DFT results

SrZnPF [P4/nmm] was studied in HSE, where its computed lowest direct bandgap equals 1.71 eV.
Ag2CrCl6 [P-1] was studied in HSE06 with spin-orbit coupling where it matters (remark: without spin-orbit coupling), where its conduction-band effective mass equals 2.98 m_0.
YSc2N3 [Immm] was studied in r²SCAN, where its formation energy per atom equals -2.04 eV/atom.
Within r²SCAN, BiSc3Se2 [C2/c] is found to have a G-modulus of 43 GPa and a Young's modulus (Y) of 108 GPa.